Calculated properties

crystal, symmetry, case, functional, remark, result
the reaction SiCl4* → SiCl3* + Cl* on Si-terminated CoSi2(111) precovered with 3.4 (Cp) per nm², -, 1.49 nm² cell, harmonic transition-state theory on RPBE//rev-vdW-DF2, "the barrier may be too high, as the path starts above the reactants' lowest state; the surface itself rearranges; the layer rearranges into a higher form than its reference, and a lower one may exist; the search may have missed a lower arrangement of the layer; the barrier may be too low, as DFT didn't follow the whole path; may be too fast, as any rise to the separated fragments isn't counted; the reactant is unbound in this method, so this means little", log10 of the forward rate coefficient in s⁻¹ at 200 °C -8.0; log10 of the forward rate coefficient in s⁻¹ at 300 °C -4.3; log10 of the forward rate coefficient in s⁻¹ at 400 °C -1.6
SiClI(CH3)2 + HI → SiClI2CH3 + CH4 (gas-phase protonolysis), -, -, transition-state theory with Eckart tunneling on PBE0-D3(BJ)//ωB97X-D3(BJ), the same calculation in ωB97M-V missed its lab check on rates, common logarithm of the high-pressure limiting rate coefficient in cm³ molecule⁻¹ s⁻¹ at 100 °C -37.4; common logarithm of the high-pressure limiting rate coefficient in cm³ molecule⁻¹ s⁻¹ at 200 °C -32.4; common logarithm of the high-pressure limiting rate coefficient in cm³ molecule⁻¹ s⁻¹ at 300 °C -29.1; common logarithm of the high-pressure limiting rate coefficient in cm³ molecule⁻¹ s⁻¹ at 400 °C -26.8
"trimethylsilylated α-cristobalite SiO2(101) (2.4 OSiMe3/nm², 2.4 OH/nm²)", -, "C atom (in a molecule with no bond to the surface; bonded to 3 H and O; one of 3 alike) of intact adsorbed SiPh(OMe)3, θ = 0.61 nm⁻²", r²SCAN+rVV10, one of several forms of this termination, C–H bond length 1.09 Å; C–O bond length 1.44 Å; vertical offset Δz from the highest non-H atom of the pre-adsorption surface -1.2 Å
the gas-phase protolysis MoCl3F3 + HCl → MoCl4F2 + HF, -, -, transition-state theory with Eckart tunneling on CCSD(T)//ωB97X-D3(BJ), "the same calculation in ωB97M-V missed its lab check on rates; its basis overbinds saddles with such heavy atoms, so the barrier is probably too low", common logarithm of the high-pressure limiting rate coefficient in cm³ molecule⁻¹ s⁻¹ at 100 °C -25.2; common logarithm of the high-pressure limiting rate coefficient in cm³ molecule⁻¹ s⁻¹ at 200 °C -22.8; common logarithm of the high-pressure limiting rate coefficient in cm³ molecule⁻¹ s⁻¹ at 300 °C -21.1; common logarithm of the high-pressure limiting rate coefficient in cm³ molecule⁻¹ s⁻¹ at 400 °C -20.0
Cu (copper), "Fm-3m, no. 225", "tungsten atoms randomly occupying copper lattice sites, 2.9 for every 100 atomic sites of the perfect crystal", r²SCAN on PBEsol geometries, -, approx. Cu share of PDOS(E_F) 85 %; approx. W share of PDOS(E_F) 15 %
the reaction Ru(acac)2(CO)2* → Ru(acac)(CO)2* + acac* on Ru/Si-terminated CsCl-type RuSi(110), -, acac: acetylacetonate, RPBE//rev-vdW-DF2, this method puts whole depositions too far uphill, ΔE_r (each adsorbed species calculated separately) -1.36 eV
amorphous In-Ga oxide (In:Ga = 1:1), -, "O atom (neighbours Ga at 1.99 Å (which has 5 O), In at 2.15 Å (5 O), In at 2.18 Å (6 O), In at 2.45 Å (5 O); 2.8 Å from the defect) at an O vacancy (charge +2; the missing O was bonded to 3 In; nearest metals In at 2.7 Å, In at 2.7 Å, Ga at 2.8 Å, In at 2.9 Å and In at 3.2 Å), 1 eV broadening, energy scale calibrated to ZnO's measured peak", r²SCAN with half a core hole, not checked against measurements; a learned potential made the glass, O K-edge σ_abs at peak 1 of 3 1.11 Mb; maximum cross-section σ_max of O K-edge absorption peak 2 of 3 0.71 Mb; σ_abs at the 3rd of 3 O K-edge peaks 0.70 Mb
3C-SiC, F-43m, "vanadium (V, which isn't a vacancy) on Si's site, 3C polytype, charge 0, spin 1/2, about D2d symmetry, nucleus: V with 4 C at 1.96 Å, part of the defect and with the most spin", PBEsol on HSE06 geometries, not a gapped ground state in this method, Voronoi spin population of the atom 0.674 electrons